DFT results

Ir8Ge7B (Pm), (012) surface | PET-MAD, on structures that it relaxed and DFT didn't (remark: on the Ge3B side of (012), with the saddle 0.34 eV below the gas) | barrier to splitting gaseous H2O by a learned potential, which relaxed the structures 0.00 eV